{"compound": "Mg4MnB10", "space_group": "P6/mmm, no. 191", "method": "r2SCAN", "modulus of rigidity [GPa]": 128, "elastic modulus (E) [GPa]": 304, "Poisson's ratio ν": 0.18, "theoretical density [g/cm^3]": 3.12, "bulk modulus of elasticity [GPa]": 156, "elastic anisotropy (universal index)": 1.1}
{"compound": "Ca5Cu2N4", "space_group": "P4/ncc, no. 130", "method": "r²SCAN shifted to the HSE06 gap", "refractive index in the long-wavelength limit": 2.51, "high-frequency dielectric constant ε∞": 6.28, "real refractive index (589 nm)": 2.65, "long-wavelength Δn": 0.197, "birefringence (λ = 589 nm)": 0.504, "absorption threshold for vertical transitions at α = 1 μm⁻¹ [eV]": 1.27}
{"compound": "Ac2MnN4", "space_group": "P21/m, no. 11", "method": "r2SCAN", "bulk resistivity times mean free path along the axis where the product is largest [×10⁻¹⁶ Ω m²]": 170, "spin polarization P of the electric current [%]": 100}
{"compound": "TiNiZn", "space_group": "P-62m, no. 189", "method": "r2SCAN", "ε2^inter(3 eV)": 16, "ε2^inter(5 eV)": 6.0}
{"compound": "CaFePuO6", "space_group": "P-31c, no. 163", "method": "r²SCAN+U", "density-of-states mass of conduction electrons [m_e]": 5.5, "effective DOS Nc (T = 300 K) [cm^-3]": 3.3e+20, "energy of the next same-spin conduction band above the lowest conduction band [eV]": 0.00, "ΔE from CBM to opposite-spin CBM [eV]": 0.17, "hole effective mass [m_e]": 8.7, "hole DOS effective mass [m_e]": 9.9}
{"compound": "Ni6Co3S8", "space_group": "Imm2, no. 44", "method": "r2SCAN", "bulk resistivity times mean free path along the axis where the product is largest [×10⁻¹⁶ Ω m²]": 25.0, "spin polarization P of the electric current [%]": 32}
{"compound": "FeS", "space_group": "Cmme", "method": "r²SCAN+rVV10", "conduction-band effective mass along a [m_e]": 1.1, "electron effective mass along c [m_e]": 1.8, "electron m* (∥ b) [m_e]": 2.2}
{"compound": "Ce2RhIn8", "space_group": "P4/mmm, no. 123", "method": "r2SCAN", "remark": "metallic, and in good metals electrons carry most of the heat", "ratio of bulk to shear moduli (K/G)": 1.62, "speed of longitudinal sound waves [km s⁻¹]": 3.88, "transverse sound velocity [km s⁻¹]": 2.26, "mean sound velocity vm [km s⁻¹]": 2.51, "T_Debye [K]": 257, "minimum lattice thermal conductivity [W m⁻¹ K⁻¹]": 0.55}
{"compound": "Y3Pt8Cu", "space_group": "R3m", "method": "r2SCAN", "N(EF) including spin-orbit coupling [per eV per atom]": 0.58, "atomisation energy per atom including spin-orbit effects [eV per atom]": 5.72}
{"compound": "HgH2SCl2", "space_group": "Cmc21", "method": "r²SCAN+rVV10", "Hg 5d orbital occupancy per atom": 10, "normalized first moment of the occupied Hg 5d projected density of states about the VBM [eV]": -5.30, "H 1s orbital occupancy per atom": 0.6, "normalized first moment of the occupied H 1s projected density of states about the VBM [eV]": -5.26, "S 3p orbital occupancy per atom": 4.4, "normalized first moment of the occupied S 3p projected density of states about the VBM [eV]": -3.59}
{"compound": "PtAu2Sn8", "space_group": "C2/m", "system": "119Sn Mössbauer spectrum", "method": "r2SCAN", "mean isomer shift δ with respect to CaSnO3 or SnO2 [mm/s]": 2.39}
{"compound": "TmTl", "space_group": "Pm-3m", "method": "r2SCAN", "average volume of thulium atoms by Bader partitioning [Å³]": 18.5, "average volume of thallium atoms by Bader partitioning [Å³]": 33.3}